DFT results

[r2SCAN+rVV10//rev-vdW-DF2] cyclo[CH2CH2CH2CH2CH]* + * → cyclo[CH2CH2CH2CHCH]* + H* on TiN(100) (N/Ti-terminated) (remark: not checked against measurements): Δ_rE for separately adsorbed species = 0.68 eV
[RPBE//rev-vdW-DF2] surface reaction RuO3(OH)_ads → RuO4_ads + H_ads on single-crystal Ru(10-11) (remark: this method puts whole depositions too far uphill; a bond is so stretched that an adsorbate may be little more than its pieces): Δ_rE for separately adsorbed species = -0.17 eV
[rev-vdW-DF2] scission of surface-bound CH2NH2 into surface-bound CH2 and NH2 on Mo(111) (remark: not checked against measurements): Δ_rE for separately adsorbed species = -0.76 eV
[optB88-vdW//rev-vdW-DF2] the reaction PtCl(CO)* → Pt(CO)* + Cl* on Si-terminated PtSi(011) (axes b < a < c) (remark: this method puts whole depositions too far uphill): Δ_rE for separately adsorbed species = -0.73 eV
[r2SCAN+rVV10//rev-vdW-DF2] the reaction C2H5* → C2H4* + H* on Si-terminated tetragonal MoSi2(112) (remark: not checked against measurements): Δ_rE for separately adsorbed species = 0.23 eV
[optB88-vdW//rev-vdW-DF2] Ta(NH)F3* decomposition to TaF3* and NH* over the N-terminated (10-11) facet of epsilon-TaN (remark: this method puts whole depositions too far uphill): Δ_rE for separately adsorbed species = 0.18 eV
[rev-vdW-DF2] the reaction Ni(CH2CHCH2)(Cp)* → Ni(cyclo[CCHCHCHCH])(CH2CHCH2)* + H* on Al/Ni-terminated NiAl(110) precovered with 0.6 Ni(Cp) per nm², 1.64 nm² cell (remark: this method puts whole depositions too far uphill): Δ_rE for separately adsorbed species = -0.77 eV
[RPBE//rev-vdW-DF2] the reaction CH2NH2* → CHNH2* + H* on Si-terminated NbSi2(10-12) (remark: not checked against measurements; the surface itself rearranges): Δ_rE for separately adsorbed species = 0.40 eV
[RPBE//rev-vdW-DF2] CH2N_ads → CH2_ads + N_ads on silicon-terminated NiSi2(111) (remark: not checked against measurements): Δ_rE for separately adsorbed species = 1.09 eV
[optB88-vdW//rev-vdW-DF2] reaction Co(Me-amd)2* → Co(Me-amd)* + Me-amd* on Si-terminated CoSi2(111), Me-amd: N,N'-dimethylacetamidinate (remark: this method puts whole depositions too far uphill): Δ_rE for separately adsorbed species = -1.01 eV
[optB88-vdW//r2SCAN+rVV10] Cu(111) (clean surface), reaction Ru(EtCp)2 → C14H17Ru* + H* (by C-H scission; Ru(EtCp)2 = bis(ethylcyclopentadienyl)ruthenium) at a full inhibitor layer of HCOOH (bound by HCOOH → CHO2* + ½ H2; 6.7 per nm²), A = 1.48 nm² per cell (remark: not checked against measurements; the inhibitors move aside, over an unknown barrier): E(adsorbed products) − E(separated reactants) = 0.85 eV
[rev-vdW-DF2//r2SCAN+rVV10] α-cristobalite SiO2(101) with 4.9 single silanols per nm², reaction aniline → NHPh* + H* (by N-H scission, opening one of the surface's Si-O bonds), 1.63 nm² cell (remark: not checked against measurements): E(adsorbed products) − E(separated reactants) = 0.79 eV